According to HISS, a substitutional nitrogen impurity (N_O) in amorphous InGaZnO4 (fourfold oxygen site, bonds of 1.88 and 1.96 Å to Ga, 2.08 Å to Zn and 2.28 Å to In before defect formation) (remark: a learned potential made the glass; not checked against measurements, and a related check on crystals missed; a single hole may be bound too weakly; one site in one model; includes a lasting rearrangement of the glass) has an effective correlation energy U_eff of -0.68 eV. According to harmonic transition-state theory on RPBE//rev-vdW-DF2, the step MoF5* + SiI3* → MoF4* + SiFI3* on the Si-terminated (10-11) facet of hexagonal MoSi2 (remark: the surface itself rearranges; the path's real top is probably higher; only an estimate, as no saddle converged) has a base-10 logarithm of the per-site reverse rate constant in s⁻¹ at 300 °C and unit coverages of 0.1.